As1 Bi1 Cd1 O6 Sr1 in R3, #146 was studied in PET-MAD-S 1.6 (machine-learned potential), where its G$_{VRH}$ equals 59.98 GPa, its aggregate Young's modulus Y (VRH) equals 157.6 GPa, its C$_{11}$ equals 246.6 GPa, its C$_{12}$ equals 108.9 GPa, its C$_{13}$ equals 88.40 GPa and its C$_{33}$ equals 209.4 GPa. Ge1 La1 Pd2 Si1 in I4mm, #107 (with the lattice vectors of LaCu$_{2}$GeSi) was studied in PBEsol+DMFT, where its largest lasting magnetic moment of any d shell in the paramagnetic regime equals 0.015 μ_B, its largest instantaneous d-shell magnetic moment equals 0.756 μ_B and its quasi-particle mass in units of the bare band mass equals 1.014. Within MACE-MPA-0 (machine-learned potential), Cd3 Nb2 O8 in C2/m, #12 is found to have a ΔE$_{f}$ of -2.01 eV/atom. Al7 Mo1 in P2/m, #10 was studied in EAM (force field), where its atomic volume equals 16.7 Å^3/atom. Cs2TiSe3 in Cmcm (+1% biaxial strain in the (010) plane) was studied in PBEsol, where its strain-induced change in total energy equals 0.875 meV per atom and its mean in-plane normal stress in the tension-positive convention equals 0.409 GPa. TlIn3H4Te4 in P1 was studied in rVV10, where its min. optical phonon freq. at Γ (imag. as negative) equals 27.55 cm-1. Within PBEsol, Li3 P1 S1 Se3 in Cm, #8 is found to have a min. optical phonon freq. at Γ (imag. as negative) of 51.61 cm-1, a mean electronic dielectric constant ε$_{∞}$ of 5.181 and an orientationally averaged refractive index in the long-wavelength limit of 2.276. Within PET-OMAD-S (machine-learned potential), Ag2 Al1 B1 Se3 Te1 in P1, #1 is found to have an atomic volume of 22.4 Å^3/atom. Within HSE06, Ac1 Na1 Se4 Sr2 in P2/m, #10 is found to have a Γ-point frequency of the computational cell's topmost phonon branch of 166.5 cm-1. Within HSE06, RhPdZnGe in P4mm (remark: doubtful: it includes the strain energy of another functional's geometry) is found to have a ΔE$_{f}$ of -0.58 eV/atom. Ca1 Mn2 P2 in P$\bar{3}$m1, #164 (uniaxial strain ε = -0.75% along [0001]) was studied in SevenNet-l3i5 (machine-learned potential), where its strain-induced change in total energy equals 0.304 meV per atom and its σ$_{uniaxial}$ (tensile > 0) equals -0.769 GPa. Cl2 I1 Na1 in C2/c, #15 (ε$_{biax}$ = -1% in the (001) plane) was studied in PBEsol, where its atomic volume equals 29.6 Å^3/atom. AuCuAl2O4 in P-6m2 was studied in PBEsol, where its Debye temperature from elastic wave velocities equals 493.8 K. Hf3 Si2 in P4/mbm, #127 (ε$_{biax}$ = -3% in the (110) plane) was studied in PBEsol (remark: without LO-TO splitting), where its maximum zone-center phonon frequency (no LO-TO splitting) equals 474 cm-1. MgGdPtGe2 in I-4m2 was studied in HSE06, where its C$_{13}$ equals 72.72 GPa, its C$_{33}$ equals 191.5 GPa, its C$_{44}$ equals 69.83 GPa, its highest spin moment of any atom equals 7.097 μ_B, its isotropic Poisson ratio (VRH) equals 0.263 and its aggregate compressional wave velocity V$_{P}$ equals 4.470 km s⁻¹. Within SevenNet-l3i5 (machine-learned potential), Au1 I1 Li2 in Fm$\bar{3}$m, #225 is found to have a min. optical phonon freq. at Γ (imag. as negative) of -64.87 cm-1. Within PBEsol, BaNa2HfSe3S in Cm is found to have a static ε$_{r}$ of 13.1. Within HSE06, Mg1 Pt1 Rh1 Sc1 in F$\bar{4}$3m, #216 is found to have a ΔE$_{f}$ of -1.13 eV/atom. Al2 Co6 Y1 Zr3 in R3m, #160 was studied in r2SCAN, where its ΔE$_{f}$ equals -0.26 eV/atom. S1 Se2 Te2 Zn5 in R3m, #160 was studied in PET-OMAD-S+D3(BJ) (machine-learned potential), where its bulk modulus B equals 63 GPa. Within HSE06, Ag1 B1 Hg2 S4 in Pmn2$_{1}$, #31 is found to have an atomic volume of 20.9 Å^3/atom. Al2 As1 In2 Sb3 in C2, #5 was studied in PBEsol, where its ΔE$_{f}$ equals -0.14 eV/atom. La1 Li1 Pb1 Se1 Te2 in Cmcm, #63 was studied in PBEsol, where its average electron effective mass equals 0.50 m0. Within LDA, S3 Se3 V2 Zr1 in P3m1, #156 is found to have a near-Fermi-level density of states (DOS, window half-width ≈ 0.2 eV) of 0.522 states/eV per atom, a spin polarization near the Fermi level of 52.88 % and a highest spin moment of any atom of 0.996 μ_B.